Simulation summary

When Cu3EuO8Pb2Sr2 in P4/mmm is calculated with r2SCAN+U, the size of the spin moment per europium atom with spin-orbit interaction included is 5.99 Bohr magnetons.